Compound	Case	Functional	Result
first transition state of Ga-P bond breaking in the aqueous etching of GaP by HF (modeled with the Ga(OH)$_2$(H$_2$O)-PH$_2$ cluster)	2 further explicit waters, etchant at 1 mol/L, a path on which the metal first binds the new group; at this point: Ga-F forms, Ga-O breaks and 2 H transfers	B3LYP-D4/C-PCM	Ga–P distance to the leaving group 2.332 Å; magnitude of the imaginary frequency ν‡ 180 cm^-1; r(Ga–F, forming) 2.370 Å; ∠(incoming group···central atom–leaving group) 86 deg
second intermediate species formed as HF splits the gallium–phosphorus bond of Ga(OH)$_2$(H$_2$O)-PH$_2$ (a cluster mimicking GaP) in aqueous solution	no further explicit waters, etchant at 1 mol/L, a path on which the metal first binds the new group; at this point: with the bond whole and a new group other than water on the metal	B3LYP-D4/C-PCM	Ga–P distance to the leaving group 2.421 Å; d(Ga–F) of the new bond 1.831 Å; new bond–leaving group bond angle 101 deg
second saddle point along the reaction coordinate for Ga–P cleavage by OH⁻ in water (GaP modeled as a Ga(OH)$_2$(H$_2$O)-PH$_2$ cluster)	1 further explicit water, etchant at 1 mol/L, hydrolysis; at this point: H transfer	B3LYP-D4/C-PCM	Ga–P distance to the leaving group 4.169 Å; magnitude of the imaginary frequency ν‡ 667 cm^-1
first transition state in the aqueous cleavage of the Ga-P bond of Ga(OH)2(H2O)-PH2 (a cluster model of GaP) by acid hydrolysis with H3O⁺	no further explicit waters, etchant at 1 mol/L, hydrolysis; at this point: 2 H transfers	B3LYP-D4/C-PCM	Ga–P distance to the leaving group 2.348 Å; magnitude of the imaginary frequency ν‡ 1234 cm^-1
second intermediate in the aqueous cleavage of the Ga-P bond of Ga(OH)2(H2O)-PH2 (a cluster model of GaP) by acetic acid	3 further explicit waters, etchant at 1 mol/L, a path on which the metal first binds the new group; at this point: with the bond whole and a new group other than water on the metal	B3LYP-D4/C-PCM	Ga–P distance to the leaving group 2.630 Å
the second transition state in the aqueous oxidation of the Ga-P bond of Ga(OH)2(H2O)-PH2 (a cluster model of GaP) by H2O2 with H3O⁺	3 further explicit waters, etchant at 1 mol/L, its parts already together, multistep oxidation; at this point: H transfer	B3LYP-D4/C-PCM	Ga–P distance to the leaving group 2.390 Å; magnitude of the imaginary frequency ν‡ 685 cm^-1
the third transition state in the aqueous cleavage of the Ga-P bond of Ga(OH)2(H2O)-PH2 (a cluster model of GaP) by HF	2 further explicit waters, etchant at 1 mol/L, a path on which the metal first binds the new group; at this point: Ga-P breaks	B3LYP-D4/C-PCM	Ga–P distance to the leaving group 3.126 Å; magnitude of the imaginary frequency ν‡ 47 cm^-1
first transition state of Ga-P bond breaking in the aqueous etching of GaP by HF (modeled with the GaCl$_2$(H$_2$O)-PH$_2$ cluster)	3 further explicit waters, etchant at 1 mol/L, a path on which the metal first binds the new group; at this point: Ga-F forms and H transfer	B3LYP-D4/C-PCM	Ga–P distance to the leaving group 2.340 Å; magnitude of the imaginary frequency ν‡ 121 cm^-1; r(Ga–F, forming) 2.238 Å; ∠(incoming group···central atom–leaving group) 88 deg
GaCl$_2$(H$_2$O)–PH$_2$ in aqueous solution	before reaction begins at the bond denoted by the dash	B3LYP-D4/C-PCM	Ga–P distance to the leaving group 2.327 Å
first intermediate of Ga–P bond scission in Ga(OH)$_2$(H$_2$O)-PH$_2$ (GaP cluster model) by HBr in water	3 further explicit waters, etchant at 1 mol/L, its parts already together, a path on which the metal first binds the new group; at this point: with the bond whole and a new group other than water on the metal	B3LYP-D4/C-PCM	Ga–P distance to the leaving group 2.333 Å; d(Ga–Br) of the new bond 2.399 Å; new bond–leaving group bond angle 116 deg
second intermediate species formed as HBr splits the gallium–phosphorus bond of Ga(OH)$_2$(H$_2$O)-PH$_2$ (a cluster mimicking GaP) in aqueous solution	3 further explicit waters, etchant at 1 mol/L, its parts already together, a path on which the metal first binds the new group; at this point: with the bond whole and a new group other than water on the metal	B3LYP-D4/C-PCM	Ga–P distance to the leaving group 2.652 Å; d(Ga–Br) of the new bond 2.403 Å; new bond–leaving group bond angle 91 deg
first intermediate of Ga–P bond scission in Ga(OH)$_2$(H$_2$O)-PH$_2$ (GaP cluster model) by HF in water	3 further explicit waters, etchant at 1 mol/L, a path on which the metal first binds the new group; at this point: with the bond whole and a new group other than water on the metal	B3LYP-D4/C-PCM	Ga–P distance to the leaving group 2.327 Å; d(Ga–F) of the new bond 1.840 Å; new bond–leaving group bond angle 116 deg
intermediate in the aqueous cleavage of the Ga-P bond of Ga(OH)2(H2O)-PH2 (a cluster model of GaP) by acid hydrolysis with H3O⁺	4 further explicit waters, etchant at 1 mol/L, hydrolysis; at this point: with the bond whole and no new group other than water on the metal	B3LYP-D4/C-PCM	Ga–P distance to the leaving group 2.400 Å
fourth intermediate in the aqueous oxidation of the Ga-P bond of Ga(OH)2(H2O)-PH2 (a cluster model of GaP) by H2O2 with H3O⁺	3 further explicit waters, etchant at 1 mol/L, its parts already together, multistep oxidation; at this point: with the bond whole and a new group other than water on the metal after the oxidant has split	B3LYP-D4/C-PCM	Ga–P distance to the leaving group 2.408 Å
first transition state for cleavage of the Ga–P bond in the GaP cluster model Ga(OH)$_2$(H$_2$O)-PH$_2$ by OH⁻ in aqueous solution	2 further explicit waters, etchant at 1 mol/L, hydrolysis; at this point: Ga-O forms and Ga-P breaks	B3LYP-D4/C-PCM	Ga–P distance to the leaving group 3.252 Å; magnitude of the imaginary frequency ν‡ 114 cm^-1; r(Ga–O, forming) 1.995 Å; ∠(incoming group···central atom–leaving group) 72 deg